{"formula": "reaction Rh(CH2CHCH2)(CO)2* → Rh(CH2CHCH2)(CO)* + CO* on Si-terminated MnP-type RhSi(011) (axes b < a < c)", "xc": "optB88-vdW//rev-vdW-DF2", "remark": "the same calculation in rev-vdW-DF2 missed its lab check", "activation barrier from the adsorbed reactant [eV]": 0.42, "energy of the transition state relative to the gas-phase reactant [eV]": -2.31}
{"formula": "OH-covered amorphous SiO2 (4.1 nm⁻²)", "case": "etch step (*O)SiF3 + HF(g) + HF(g) → *OH + HF(g) + SiF4(g) (HF breaking the last Si-O back bond, with a second HF as the proton's relay; once the site has reacted with 1 HF), four-coordinate silicon site, initial bond distances 1.56, 1.57 and 1.57 Å to fluorine and 1.59 Å to oxygen, 1.45 nm² cell", "xc": "transition-state theory on ωB97M-V//r2SCAN+rVV10", "remark": "r2SCAN+rVV10 missed its lab check on barriers; one patch of a glass that a learned potential made; one site of one small amorphous model; the surface is metastable, as it has a lower form", "log10 of the rate constant of crossing the barrier in s⁻¹ (from the adsorbed state, 25 °C)": -10.4, "log10 of the rate constant of crossing the barrier in s⁻¹ (from the adsorbed state, 250 °C)": -0.8, "log10 of the rate constant of crossing the barrier in s⁻¹ (from the adsorbed state, 600 °C)": 4.2}